Computed values

DFT-r2SCAN run on Sr₃CaHg₄O₈ (space group Pm) finished: formation enthalpy = -1.72 eV per atom
DFT-PBEsol run on Sn₂Cd₂SeTe₃ (space group I4/mmm) finished: formation enthalpy = -0.30 eV per atom
GAM run on ZnSi₂O₅ (space group C2/c) (remark: doubtful: it includes the strain energy of another functional's geometry) finished: formation enthalpy = -2.11 eV per atom
RPA@r2SCAN run on W₂RuAg (space group P4/mmm) finished: formation enthalpy = 0.47 eV per atom
RPA@PBEsol run on MnB (space group I4₁/amd) (remark: doubtful: it includes the strain energy of another functional's geometry) finished: formation enthalpy = -0.45 eV per atom; vs experimental value: MnB (Pnma): formation enthalpy = -75.3 kJ/mol (298 K)
DFT-HSE06 run on NiV₂Se₆ (space group C2/m) (remark: doubtful: it includes the strain energy of another functional's geometry) finished: formation enthalpy = -0.62 eV per atom
OFR2 run on HfTa₂SiC₃ (space group R3m) (remark: doubtful: it includes the strain energy of another functional's geometry) finished: formation enthalpy = -0.46 eV per atom
PET-OMat-S (machine-learned potential) run on V5Ge (space group Cmmm) finished: formation enthalpy = -0.18 eV per atom
DFT (LDA) run on Al₃BP₄ (space group R3m) (remark: doubtful: it includes the strain energy of another functional's geometry) finished: formation enthalpy = -0.36 eV per atom
DFT-HSE06 run on CoIr₂Ni₃Si₆ (space group P4mm) (remark: doubtful: it includes the strain energy of another functional's geometry) finished: formation enthalpy = -0.48 eV per atom
PET-OMat-S (machine-learned potential) run on Zr₆MnSn₂ (space group P6̄2m) finished: formation enthalpy = -0.39 eV per atom
WC run on BeZnGe₂As₄ (space group I4̄2m) finished: formation enthalpy = -0.14 eV per atom
DFT-HSE06 run on MnGaB (space group Cmmm) finished: formation enthalpy = 0.23 eV per atom
MACE-MPA-0 (machine-learned potential) run on La₃NbO₇ (space group Cmcm) finished: formation enthalpy = -3.45 eV per atom
DFT-PBEsol run on MnNi₄Ge₆ (space group I4̄2m) finished: formation enthalpy = -0.13 eV per atom
DFT-PBEsol run on Cu2Ga2S3Te (space group C2) finished: formation enthalpy = -0.49 eV per atom
DFT-HSE06 run on RbNa₂VO₄ (space group I4̄2m) finished: formation enthalpy = -2.25 eV per atom
r2SCAN+rVV10 run on HfZrTiSe6 (space group P312) finished: formation enthalpy = -1.47 eV per atom
DFT-PBEsol run on LuGa₂Al₂ (space group I4/mmm) finished: formation enthalpy = -0.31 eV per atom
DFT-PBEsol run on AgLiWO4 (space group C2), C2 order finished: formation enthalpy = -1.47 eV per atom
DFT-PBEsol run on YPd2Sb (space group P63/mmc) finished: formation enthalpy = -0.92 eV per atom
PET-MAD-S 1.6 (machine-learned potential) run on InSc₄N₅ (space group I4/m) finished: formation enthalpy = -1.76 eV per atom
DFT-r2SCAN run on In₃Ga₂SbAs₄ (space group Cm) finished: formation enthalpy = -0.35 eV per atom
LAK run on Pt₄Al (space group I4/m) (remark: doubtful: it includes the strain energy of another functional's geometry) finished: formation enthalpy = -0.44 eV per atom
PET-OMat-S (machine-learned potential) run on Os3Pd4 (space group C2/m) finished: formation enthalpy = 0.18 eV per atom
PET-OMat-S (machine-learned potential) run on V11Co (space group Immm) finished: formation enthalpy = -0.06 eV per atom
DFT-PBEsol run on Ge2AsP (space group Amm2) finished: formation enthalpy = 0.02 eV per atom
SevenNet-0 (machine-learned potential) run on V₄Ni (space group Fmmm) finished: formation enthalpy = -0.05 eV per atom
mBEEF run on TiTa₃Co₇Cu (space group P3m1) (remark: doubtful: it includes the strain energy of another functional's geometry) finished: formation enthalpy = -0.14 eV per atom
MACE-MPA-0+D3(BJ) (machine-learned potential) run on Ga₂Al₄P₃As₃ (space group Pm) finished: formation enthalpy = -0.45 eV per atom
DFT-HSE06 run on LiMgLa₂Co₂Si₄ (space group C222) (remark: doubtful: it includes the strain energy of another functional's geometry) finished: formation enthalpy = -0.58 eV per atom
DFT-HSE06 run on TiNb₂Ru₄Al (space group R3̄m), 50% unlike-species pairs, R3̄m ordering (remark: doubtful: it includes the strain energy of another functional's geometry) finished: formation enthalpy = -0.79 eV per atom